Computed values

Cs2NiP2S6 in P21/c by r2SCAN+rVV10 -> mean atoms-in-molecules (AIM) charge on Cs 0.84 e, mean atoms-in-molecules (AIM) charge on Ni 0.88 e, mean atoms-in-molecules (AIM) charge on P 1.45 e, mean atoms-in-molecules (AIM) charge on S -0.91 e
KAuThSe3 in Cmcm by r2SCAN+rVV10 -> mean atoms-in-molecules (AIM) charge on K 0.83 e, mean atoms-in-molecules (AIM) charge on Au -0.23 e, mean atoms-in-molecules (AIM) charge on Th 2.22 e, mean atoms-in-molecules (AIM) charge on Se -0.94 e
C12H9Cl4N2O2 in P-1 by r2SCAN+rVV10 -> mean atoms-in-molecules (AIM) charge on C 0.35 e, mean atoms-in-molecules (AIM) charge on H 0.19 e, mean atoms-in-molecules (AIM) charge on O -1.20 e, mean atoms-in-molecules (AIM) charge on N -1.34 e, mean atoms-in-molecules (AIM) charge on Cl -0.22 e
hexagonal Al₉PtSr in P6₃/mmc, no. 194 by r2SCAN meta-GGA -> mean atoms-in-molecules (AIM) charge on Sr 1.34 e, mean atoms-in-molecules (AIM) charge on Pt -4.77 e, mean atoms-in-molecules (AIM) charge on Al 0.38 e
La3IrAl3Ge2 in P-62m by r2SCAN meta-GGA -> mean atoms-in-molecules (AIM) charge on La 1.38 e, mean atoms-in-molecules (AIM) charge on Ir -3.72 e, mean atoms-in-molecules (AIM) charge on Al 1.00 e, mean atoms-in-molecules (AIM) charge on Ge -1.72 e
tetragonal AgLaSr₂ in P4mm, no. 99 by r2SCAN meta-GGA -> mean atoms-in-molecules (AIM) charge on Sr 0.70 e, mean atoms-in-molecules (AIM) charge on La 0.27 e, mean atoms-in-molecules (AIM) charge on Ag -1.67 e
triclinic C₁₂H₁₂ClCuN₄O₄S₄ in P-1, no. 2 by r2SCAN+rVV10 -> mean atoms-in-molecules (AIM) charge on Cl 3.29 e
orthorhombic Pt₅RuHf₂ in Pbam, no. 55 by r2SCAN meta-GGA -> mean atoms-in-molecules (AIM) charge on Hf 1.93 e, mean atoms-in-molecules (AIM) charge on Ru -0.24 e, mean atoms-in-molecules (AIM) charge on Pt -0.73 e
tetragonal Pt₂IrFe₅ in I4/mmm, no. 139 by r2SCAN meta-GGA -> mean atoms-in-molecules (AIM) charge on Fe 0.60 e, mean atoms-in-molecules (AIM) charge on Ir -0.86 e, mean atoms-in-molecules (AIM) charge on Pt -1.07 e
triclinic C₁₇H₁₆N₂O₄ in P-1, no. 2 by r2SCAN+rVV10 -> mean atoms-in-molecules (AIM) charge on C 0.34 e, mean atoms-in-molecules (AIM) charge on H 0.10 e, mean atoms-in-molecules (AIM) charge on O -1.18 e, mean atoms-in-molecules (AIM) charge on N -1.34 e
tetragonal Ir₅RuLa₈ in I-4, no. 82 by r2SCAN meta-GGA -> mean atoms-in-molecules (AIM) charge on La 1.31 e, mean atoms-in-molecules (AIM) charge on Ru -1.63 e, mean atoms-in-molecules (AIM) charge on Ir -1.78 e
cubic ordered CdTe₀.₈₇₅Se₀.₁₂₅ in F-43m, no. 216 by r2SCAN+rVV10 -> mean atoms-in-molecules (AIM) charge on Cd 0.63 e, mean atoms-in-molecules (AIM) charge on Te -0.61 e, mean atoms-in-molecules (AIM) charge on Se -0.81 e
monoclinic FrCl₅ in C2/m, no. 12 by r2SCAN+rVV10 -> mean atoms-in-molecules (AIM) charge on Fr 0.91 e, mean atoms-in-molecules (AIM) charge on Cl -0.18 e
rhombohedral Ni₂YGe in R-3m, no. 166 by r2SCAN meta-GGA -> mean atoms-in-molecules (AIM) charge on Y 1.71 e, mean atoms-in-molecules (AIM) charge on Ni -0.65 e, mean atoms-in-molecules (AIM) charge on Ge -0.41 e
trigonal Zn₃Ir₂MgGe₂ in P3m1, no. 156 by r2SCAN meta-GGA -> mean atoms-in-molecules (AIM) charge on Mg 1.62 e, mean atoms-in-molecules (AIM) charge on Ir -1.58 e, mean atoms-in-molecules (AIM) charge on Zn 0.36 e, mean atoms-in-molecules (AIM) charge on Ge 0.24 e
VRh2Pt in P4/mmm by r2SCAN meta-GGA -> mean atoms-in-molecules (AIM) charge on V 1.34 e, mean atoms-in-molecules (AIM) charge on Rh -0.29 e, mean atoms-in-molecules (AIM) charge on Pt -0.75 e
rhombohedral InTl₄K₃I₈ in R-3m, no. 166 by r2SCAN+rVV10 -> mean atoms-in-molecules (AIM) charge on K 0.82 e, mean atoms-in-molecules (AIM) charge on Tl 0.60 e, mean atoms-in-molecules (AIM) charge on In 0.63 e, mean atoms-in-molecules (AIM) charge on I -0.69 e
monoclinic ZrSeS in P2₁/m, no. 11 by r2SCAN+rVV10 -> mean atoms-in-molecules (AIM) charge on Zr 2.11 e, mean atoms-in-molecules (AIM) charge on Se -1.01 e, mean atoms-in-molecules (AIM) charge on S -1.10 e
orthorhombic BiGaSe₃O₉ in P2₁2₁2₁, no. 19 by r2SCAN meta-GGA -> mean atoms-in-molecules (AIM) charge on Bi 2.09 e, mean atoms-in-molecules (AIM) charge on Ga 2.07 e, mean atoms-in-molecules (AIM) charge on Se 2.11 e, mean atoms-in-molecules (AIM) charge on O -1.16 e
monoclinic VTi₂Se₄ in Cm, no. 8 by r2SCAN meta-GGA -> mean atoms-in-molecules (AIM) charge on Ti 1.55 e, mean atoms-in-molecules (AIM) charge on V 1.26 e, mean atoms-in-molecules (AIM) charge on Se -1.09 e
monoclinic AuPt₃Hf₄ in Pm, no. 6 by r2SCAN meta-GGA -> mean atoms-in-molecules (AIM) charge on Hf 1.84 e, mean atoms-in-molecules (AIM) charge on Pt -1.91 e, mean atoms-in-molecules (AIM) charge on Au -1.63 e
hexagonal Al₃Ir₂CoZr₃ in P-62m, no. 189 by r2SCAN meta-GGA -> mean atoms-in-molecules (AIM) charge on Zr 1.63 e, mean atoms-in-molecules (AIM) charge on Co -3.12 e, mean atoms-in-molecules (AIM) charge on Ir -2.95 e, mean atoms-in-molecules (AIM) charge on Al 1.37 e
monoclinic Cu₂RuSc₈ in C2/m, no. 12 by r2SCAN meta-GGA -> mean atoms-in-molecules (AIM) charge on Sc 1.23 e, mean atoms-in-molecules (AIM) charge on Ru -3.98 e, mean atoms-in-molecules (AIM) charge on Cu -2.93 e
orthorhombic RhZr₄N₂ in Cmcm, no. 63 by r2SCAN meta-GGA -> mean atoms-in-molecules (AIM) charge on Zr 1.56 e, mean atoms-in-molecules (AIM) charge on Rh -2.32 e, mean atoms-in-molecules (AIM) charge on N -1.96 e